We ran r2SCAN+rVV10 on a top Cu atom (originally bonded to 4 Cl) carrying 1 I (the surface has 1 Cl fewer) on (001) CuCl2 surface (1.67 nm² surface cell) (remark: a lower magnetic state may exist) and found that its Bader partial charge on the copper atom is 0.91 e, its distance the Cu atom is displaced outwards is 0.12 angstrom, its smallest bond length linking the copper atom to the surface is 2.26 angstrom and its residual coordination number of the Cu atom to the surface is 3.